Calculated properties

Formula & experiment & Functional & Elastic Debye temperature [K] \\
\hline
wurtzite InP & InP (zincblende, F-43m): Debye temperature 321 K (300 K) & r²SCAN+rVV10 & 300.9 \\